Crystal & System & Theory & Remark & Result \\
\hline
Si$_3$H$_8$ on nickel-terminated δ-Ni$_2$Si(100) (axes b < a < c) with a pre-existing CH$_2$CHCH$_2$ coverage of 2.9 per nm² & simulation cell of 1.05 nm² in the surface plane & r²SCAN+rVV10//rev-vdW-DF2 & the same calculation in rev-vdW-DF2 missed its lab check on clean surfaces; the layer rearranges into a higher form than its reference, and a lower one may exist; an adsorbate has partly split; it may split as it lands & adsorption energy (negative if bound) -2.57 eV; change in adsorption energy from the clean surface (positive if weaker) 1.37 eV \\
aqueous-phase reaction in which the HO$_2$⁻ anion oxidizes the Si-H bond of a SiH(SiH$_3$)$_2$-H cluster used to model silicon & 2 additional explicit water molecules, 1 M etchant, stepwise oxidation & PBE0-D3(BJ)/SMD//B3LYP-D4 & this method missed its lab check & Gibbs energy of the reactant complex relative to the separated reactants (25 °C) 32.9 kJ/mol; Gibbs energy of the first transition state relative to the separated reactants (Si-O forms, 25 °C) 36.7 kJ/mol; Gibbs energy of the intermediate relative to the separated reactants (adduct, 25 °C) 30.2 kJ/mol; Gibbs energy of the second transition state relative to the separated reactants (H-O forms, Si-H breaks, O-O breaks and H transfer, 25 °C) 72.7 kJ/mol; Gibbs energy of the product complex relative to the separated reactants (25 °C) -406.6 kJ/mol \\